First-principles data

crystal & space group & case & functional & energy relative to the unstrained cell [meV/atom] & mean in-plane stress, positive in tension [GPa] \\
\hline
N$_8$Si$_5$Zr & Pm & biaxially strained by -2.4% in the (100) plane, cell otherwise fixed & GFN1-xTB (tight binding) & 15.76 & -8.932 \\